Formula & Symmetry & Theory & Magnetic moment [μB per atom] \\
\hline
monoclinic Pt$_{2}$Fe$_{5}$Pd$_{3}$ & P2/m & r²SCAN & 1.76 \\